First-principles data

crystal  symmetry  functional  remark  E_mix (ref. SrPbHf2O6 and SrPbHf2S6, both Imm2) [meV per atom]
SrPbHf2S2O4  Cm  PBEsol  doubtful: the cell and its end members may not have kept one structure  30.44